DFT results

KScSn2O6 (Amm2), on the lattice of KScTi2O6 by r2SCAN meta-GGA => theoretical minimum direct band gap 3.886 eV